Simulation summary

HfZrS3Se (C2/m), freestanding sheet, 1 ML / HSEsol / electron affinity: 5.16 eV
Fe3PtNi4 (I4/mmm), substitutional gallium on the platinum site (Ga_Pt), 1-in-4 replacement / r2SCAN-L (remark: doubtful: it includes the strain energy of another functional's geometry) / energy of substitution: -0.04 eV